{"compound": "orthorhombic Sr₂LaIr", "space_group": "Amm2", "method": "r2SCAN+rVV10", "plasma frequency [eV]": 2.36, "rms Fermi velocity [×10⁵ m/s]": 3.96, "resistivity times mean free path [×10⁻¹⁶ Ω m²]": 37.4, "lowest plasma frequency [eV]": 1.72, "highest plasma frequency [eV]": 2.74, "resistivity times mean free path along best axis [×10⁻¹⁶ Ω m²]": 28.5}